- rock-salt MgSe (space group Fm-3m): MACE-MPA-0 (machine-learned potential) average volume per atom 21 Å³ per atom
- Fe4Al3, (001) film, about 10 Å thick ({100} on the underlying cubic axes), with Si for the outermost Al: PBEsol+DMFT highest long-lived on-site d-electron moment in the paramagnetic (PM) phase 1.481 Bohr magnetons, maximum equal-time d-shell moment 2.106 Bohr magnetons
- V4In2CN (space group P-3m1), phosphorus dopant on a carbon site, 1 in 4: r2SCAN near-Fermi-level density of states (DOS, window half-width ≈ 0.4 eV) 0.739 states/eV per atom
- francium manganese bromide FrMnBr3 (space group P63/mmc), tellurium dopant on a bromine site, 1 in 18: DD-r2SCANH (remark: not the ground state) computed width of the largest electronic gap close to EF 2.535 eV, computed occupied-unoccupied gap 1.950 eV, total spin magnetic moment of the cell 29 Bohr magnetons, largest on-site spin moment 4.602 Bohr magnetons
- Ba2GeO2Te2(110) slab (space group P21/m), 9.3 Å film: HSE12s computed min. direct gap 1.667 eV
- Ru-Ni compound Ru5Ni (space group R32): PET-OMat-S (machine-learned potential) bulk modulus K 280 GPa
- Ti-Mo-Sn compound TiMoSn (space group I4/mmm), (110)-oriented surface, 6.7 Å film: HSE06 electron work function 4.5 eV
- potassium manganese rhenium fluoride K2MnReF12 (space group R-3m): r2SCAN magnetic moment 0.2 μB/atom
- AcGaF6 (space group R-3m), neutral O interstitial, 24-atom cell: SCAN computed occupied-unoccupied gap 2.738 eV
- Zr-Ru-Fe compound Zr3RuFe2 (space group P4/mmm), (101)-oriented surface, 9.0 Å film: HISS computed band gap Eg 0.0 eV
- Mo-Rh compound MoRh7 (space group Fm-3m), neutral rhodium vacancy (next to 2 Mo and 10 Rh), 32-atom cell: PBEsol near-Fermi-level density of states (DOS, window half-width ≈ 0.4 eV) 1.135 states/eV per atom
- Pt-Zn-Ga compound Pt2ZnGa2 (space group P4/mbm), (100)-oriented surface, 3.5 Å film: HISS (remark: doubtful) electron work function 4.5 eV
- Zr-Pt-Al compound ZrPt3Al2 (space group P63/mmc), silicon dopant on an aluminum site, 1 in 12: optPBE-vdW near-Fermi-level density of states (DOS, window half-width ≈ 0.4 eV) 0.452 states/eV per atom
- Mn-Ni-Zn compound Mn2Ni4Zn3 (space group C2/m), (001)-oriented surface, 22.1 Å film: HSE06 (remark: doubtful: it includes the strain energy of another functional's geometry) surface energy γ 1.5 J/m^2
- Mn-Pt-Al compound MnPt2Al (space group P4/mmm), (110)-oriented surface, 8.0 Å film: r2SCAN (remark: not the ground state) surface energy γ 1.8 J/m^2
- W-Co-Ni compound WCoNi2 (space group I4/mmm): PBEsol a 3.499 angstrom, lattice constant c 7.446 angstrom, mass density 13.12 g/cm^3, average nearest-neighbour interatomic distance 2.474 angstrom, shortest nearest-neighbor distance 2.474 angstrom
- Cd2Hg2SSe3 (space group P3m1), neutral S-on-Se antisite (site 1 of 3), 32-atom cell: HISS computed width of the largest electronic gap close to EF 0.935 eV, computed occupied-unoccupied gap 0.935 eV
- V5Ni (space group C2/m), Cr substituting for V (site 1 of 3), 1 in 20: HSE06 ΔE_sub 1.4 eV
- Y-Rh-Pd compound Y2RhPd (space group P4/mmm), neutral palladium vacancy, 32-atom cell: r2SCAN+SOC near-Fermi-level density of states (DOS, window half-width ≈ 0.4 eV) 0.552 states/eV per atom
- hafnium zirconium titanium nitride HfZrTi2N4 (space group R-3m), (11-20)-oriented surface, 7.8 Å film: PBEsol+DMFT computed band gap Eg 0.0 eV
- Sc3Zn2Ga (space group P4/mmm), (110) surface, 9.3 Å film: r2SCAN near-Fermi-level density of states (DOS, window half-width ≈ 0.2 eV) 1.000 states/eV per atom
- Ga6P2AsSb3 (space group P3m1), silicon dopant on an antimony site (site 2 of 3), 1 in 9: r2SCAN a 4.083 angstrom, lattice constant c 20.27 angstrom, average bond length at the dopant site (4 nearest neighbors) 2.367 angstrom, relative change in volume per atom -2.147 %
- NbCrTe5 (space group P21/m): TM magnetic moment 0.4 μB/atom
- iridium cobalt silicide IrCoSi (space group P4/nmm), ruthenium dopant on an iridium site, 1 in 8: PBEsol near-Fermi-level density of states (DOS, window half-width ≈ 0.4 eV) 1.131 states/eV per atom
- TbRuGa3 (space group Pm-3m), Ag substituting for Ru, 1 in 6: PBEsol (remark: doubtful) total spin magnetic moment of the cell 35.06 Bohr magnetons
- Cu2HgSiS2Se2 (space group Fmm2), indium dopant on a silicon site, 1 in 4: optB86b-vdW (remark: doubtful: it includes the strain energy of another functional's geometry) ΔE_sub 0.5 eV
- Cu3P2O8 (space group R3), germanium dopant on a phosphorus site (site 2 of 2), 1 in 4: r2SCAN (remark: not the ground state) a 7.950 angstrom, lattice constant c 8.316 angstrom, average bond length at the dopant site (4 nearest neighbors) 1.804 angstrom, relative change in volume per atom -1.415 %
- Ti4Sb4TeSe3 (space group C2): PET-MAD-S 1.6 (machine-learned potential) enthalpy of formation -0.7 eV per atom
- LaYCu2S2Te2 (space group Pc): PBEsol hole effective mass (harmonic mean over directions) 0.308 m₀, G_VRH 35.50 GPa, E_VRH 91.23 GPa, maximum zone-centre vibrational frequency of the computational cell 306.1 1/cm, enthalpy of mixing ΔH_mix from the P21/c end members YCuSTe and LaCuSTe 6.145 meV/atom, Hill-averaged Poisson ratio 0.285
- AuZn5 (space group P21/m), (001) surface, 11.3 Å film: r2SCAN+SOC (remark: doubtful) near-Fermi-level density of states (DOS, window half-width ≈ 0.2 eV) 0.263 states/eV per atom
- Ti2CoZn (space group P4/mmm): PET-OMat-S (machine-learned potential) (remark: without LO-TO splitting) ω_max(Γ) 262 1/cm
- Pt-Cu compound Pt7Cu4 (space group P-1), (010)-oriented surface, 4.6 Å film: rMS-RPBEl electron work function 5.2 eV